HSE06 ΔSCF on r²SCAN+rVV10 geometries gives a Hf atom (in C4H12HfN2; bonded to 2 N, and to 3 O of the surface) of the adsorbed product of the step O-H* + O-Hf(NMe2)3* → (O)2Hf(NMe2)2* + HNMe2 (earlier: Hf(NMe2)4 binds at O-H and loses NMe2 as HNMe2) on (001)-oriented monoclinic HfO2 after surface hydroxylation (7.6 × 10¹⁴ OH/cm² in bridging sites) (areal coverage of 0.95 per square nanometer) (remark: its lab check passed, but had no case like this; the product may have lower forms; less sure for a transition metal in a compound) a core-level Hf 4f7/2 binding-energy shift (relative to the substrate's own line) of -0.51 eV.